First-principles data

r²SCAN gives an O vacancy with added 2 H near the interface of amorphous Al2O3 on β-Ga2O3(-201) (1.1 Å into the β-Ga2O3 from interface 1) (remark: one site in one model; the passivant doesn't stay bonded at the defect; includes a wider rearrangement of the stack; not checked against measurements) a binding energy (positive if bound) relative to 2 separate atoms of interstitial H 4.3 Å into the β-Ga2O3 (Fermi level at the VBM of β-Ga2O3) of 0.29 eV and a binding energy (positive if bound) relative to 2 separate atoms of interstitial H 4.3 Å into the β-Ga2O3 (Fermi level at mid-gap of β-Ga2O3) of 0.15 eV.